Task: estimate the vdW-DF-cx result for the (100) surface of MoTa₃ (space group #51) (4.6 Å thick layer).
Answer: work function φ 4.23 eV

Task: estimate the PBEsol result for the (100) surface of IrCo2 (space group C2/m) (8.9 Å film).
Answer: work function φ 5.13 eV

Q: What does r²SCAN give for a (001) slab of BRh₂ (ca. 8 Å thick, outermost rhodium exchanged for palladium)?
A: The work function φ is 4.79 eV.

Task: estimate the TASK result for the (010) surface of AsGeW (space group #12) (9.8 Å thick layer).
Answer: work function φ 4.71 eV

Task: estimate the r²SCAN result for the (001) surface of NbSi (space group #198) (7.5 Å thick layer).
Answer: work function φ 3.97 eV

Task: estimate the r2SCAN+D3(BJ) result for the (001) surface of AgCu (space group #129) (14.0 Å thick layer).
Answer: work function φ 4.25 eV

Task: estimate the r²SCAN result for the (110) surface of AuFe₂Pd₃ (space group #123) (3.9 Å thick layer).
Answer: work function φ 4.84 eV

Q: What does PBEsol give for the (001) surface of K2NbCl2Br4 (space group C2/m) (11.8 Å film)?
A: The work function φ is 4.21 eV.